Computed values

Q: What does DFT-LDA give for a neutral Ir vacancy in SrHfIr2Al in I-4m2 (25-atom cell)?
A: The density of states within about 0.4 eV of the Fermi level is 0.557 states/eV per atom.

Q: What does PBEsol+DMFT give for GaVO3 in Cmcm (remark: not the ground state)?
A: The computed band gap is 1.99 eV.